First-principles data

Within optB88-vdW//rev-vdW-DF2, the bond scission of adsorbed N(CH3)3 that gives CH3N(CH2)CH3* and H* on rhodium (111) (remark: the same calculation in rev-vdW-DF2 missed its lab check) is found to have an activation barrier from the adsorbed reactant of 0.81 eV and an energy of the transition state relative to the gas-phase reactant of -0.59 eV.
the reaction Nb(CH3)3Cl* → Nb(CH3)2Cl* + CH3* on Si-terminated NbSi2(10-12) was studied in optB88-vdW//rev-vdW-DF2 (remark: the same calculation in rev-vdW-DF2 missed its lab check; the path may rise further; the barrier may be too low, as DFT didn't follow the whole path; only an estimate, as no saddle converged), where its activation barrier from the adsorbed reactant equals 0.05 eV.
Within optB88-vdW//rev-vdW-DF2, cyclo[C(CHCH)CCHCHCHCH]* → cyclo[C(CCH)CCHCHCHCH]* + H* on Ru(10-15) (remark: the same calculation in rev-vdW-DF2 missed its lab check) is found to have an activation barrier from the adsorbed reactant of 0.27 eV.
Within r2SCAN+rVV10//rev-vdW-DF2, the reaction Mo((CH3)3CN)2(N(CH3)2)2(NH2)* → Mo((CH3)3CN)2(N(CH3)2)(NH2)* + N(CH3)2* on Mo/N-terminated β-Mo2N(001) (remark: the same calculation in rev-vdW-DF2 missed its lab check) is found to have an activation barrier from the adsorbed reactant of 0.21 eV.
Within optB88-vdW//rev-vdW-DF2, the reaction cyclo[CCCHCHCHCH]* → CCHCHCHCHC* on Si-terminated Mo3Si(110) (remark: the same calculation in rev-vdW-DF2 missed its lab check) is found to have an activation barrier from the adsorbed reactant of 1.52 eV.
Within rev-vdW-DF2, the reaction RhCp(CO)* → Rh(CO)* + (Cp)* on Al/Rh-terminated RhAl(110) (remark: this method missed its lab check) is found to have an activation barrier from the adsorbed reactant of 0.88 eV.
Within RPBE//rev-vdW-DF2, AlHI2(ads) → AlI2(ads) + H(ads) on Al-terminated Al3Ti(110) is found to have an activation barrier from the adsorbed reactant of 0.39 eV and an energy of the transition state relative to the gas-phase reactant of -1.13 eV.
MoO2F2(a) → MoO2F(a) + F(a) on the Mo(110) surface with a preadsorbed boron density of 23.2 atoms/nm² (in-plane cell area 1.12 nm²) was studied in optB88-vdW//rev-vdW-DF2 (remark: the same calculation in rev-vdW-DF2 missed its lab check on clean surfaces' barriers), where its activation barrier from the adsorbed reactant equals 0.27 eV and its energy of the transition state relative to the gas-phase reactant equals -0.22 eV.
the surface reaction Al(CH3)2BrCl_ads → Al(CH3)2Br_ads + Cl_ads on Al3Sc(111), Al/Sc termination was studied in RPBE//rev-vdW-DF2, where its activation barrier from the adsorbed reactant equals 0.24 eV.
Within rev-vdW-DF2, the bond scission of adsorbed CH3C(CH3)OH that gives CH3C(CH3)O* and H* on iridium (111) (remark: this method missed its lab check) is found to have an activation barrier from the adsorbed reactant of 0.68 eV.
the reaction CH3OH* → CH3* + OH* on Al/Ir-terminated IrAl(110) was studied in RPBE//rev-vdW-DF2, where its activation barrier from the adsorbed reactant equals 1.71 eV and its energy of the transition state relative to the gas-phase reactant equals 1.46 eV.
the reaction Ta(CH3NCH2)(N(CH3)2)* → Ta(N(CH3)2)* + CH3NCH2* on Si-terminated TaSi2(10-12) was studied in rev-vdW-DF2 (remark: this method missed its lab check; the saddle has no imaginary mode on a rigid slab; the barrier may be too low, as DFT didn't follow the whole path), where its activation barrier from the adsorbed reactant equals 1.23 eV.
Within optB88-vdW//rev-vdW-DF2, the elementary step *SiF2I → *SiFI + *F on the Ni/Si-terminated (010) facet of NiSi in the cell setting with b < a < c (remark: the same calculation in rev-vdW-DF2 missed its lab check) is found to have an activation barrier from the adsorbed reactant of 0.46 eV.
Within optB88-vdW//rev-vdW-DF2, the reaction Ru(dmbd)* → Ru* + dmbd* on Ru/Si-terminated CsCl-type RuSi(110) (dmbd: 2,3-dimethylbutadiene) (remark: the same calculation in rev-vdW-DF2 missed its lab check; the barrier may be too low, as DFT didn't follow the whole path; DFT didn't follow the whole path; the saddle is mainly another motion than the bond's breaking) is found to have an activation barrier from the adsorbed reactant of 1.91 eV.
the cleavage of one H atom from adsorbed SiH2N(CH3)2 to form SiHN(CH3)2* and H* on the Sc/Si termination of ScSi(010) (axes chosen so that c < a < b) was studied in rev-vdW-DF2 (remark: this method missed its lab check; the program warned about an electronic state), where its activation barrier from the adsorbed reactant equals 0.26 eV.
Within optB88-vdW//rev-vdW-DF2, the MoSi2(10-11) surface reaction SiCl3OH* → SiCl2OH* + Cl* (hexagonal crystal structure, Si-terminated slab) (remark: the same calculation in rev-vdW-DF2 missed its lab check) is found to have an activation barrier from the adsorbed reactant of 1.00 eV and an energy of the transition state relative to the gas-phase reactant of 0.35 eV.
Within rev-vdW-DF2, CCCCC(ads) → CCC(ads) + C2(ads) on Si-terminated t-WSi2(112) (remark: this method missed its lab check; the surface itself rearranges) is found to have an activation barrier from the adsorbed reactant of 2.00 eV.
bond scission in adsorbed N(CH3)2 yielding CH3NCH2* + H* on the Si/Ti-terminated (131) plane of the C54 polymorph of TiSi2 (Miller indices for a < b < c) was studied in rev-vdW-DF2 (remark: this method missed its lab check), where its activation barrier from the adsorbed reactant equals 1.08 eV.
Within rev-vdW-DF2, the reaction CH3NH2* → CH3NH* + H* on Si-terminated MnP-type RhSi(011) (axes b < a < c) (remark: this method missed its lab check) is found to have an activation barrier from the adsorbed reactant of 0.83 eV and an energy of the transition state relative to the gas-phase reactant of -0.62 eV.
the reaction Al(C2H5)3* → Al(C2H5)2* + C2H5* on Al/Ni-terminated NiAl(110) precovered with 1.8 (Cp) per nm² (1.64 nm² cell) was studied in optB88-vdW//rev-vdW-DF2 (remark: the same calculation in rev-vdW-DF2 missed its lab check on clean surfaces' barriers; only an estimate, as no saddle converged), where its activation barrier from the adsorbed reactant equals 0.16 eV and its energy of the transition state relative to the gas-phase reactant equals -1.17 eV.
Within r2SCAN+rVV10//rev-vdW-DF2, the reaction CH3C(O)CHCCH2* → CH3CCHCCH2* + O* on Si-terminated PtSi(011) (axes b < a < c) (remark: the same calculation in rev-vdW-DF2 missed its lab check) is found to have an activation barrier from the adsorbed reactant of 1.42 eV and an energy of the transition state relative to the gas-phase reactant of -2.35 eV.
the bond scission of adsorbed CF3C(O)CC(CF3)O that gives CF2C(O)CC(CF3)O* and F* on copper (111) was studied in RPBE//rev-vdW-DF2, where its activation barrier from the adsorbed reactant equals 1.16 eV.
the surface reaction COH_ads → CO_ads + H_ads on CoAl(110), Al/Co termination was studied in rev-vdW-DF2 (remark: this method missed its lab check), where its activation barrier from the adsorbed reactant equals 0.89 eV.
Within rev-vdW-DF2, the cyclo[CH(CH2CH3)CH2CH2CH2CH2](a) → cyclo[C(CH2CH3)CH2CH2CH2CH2](a) + H(a) step on a RuAl(100) slab with Al termination (remark: this method missed its lab check) is found to have an activation barrier from the adsorbed reactant of 1.59 eV and an energy of the transition state relative to the gas-phase reactant of 1.03 eV.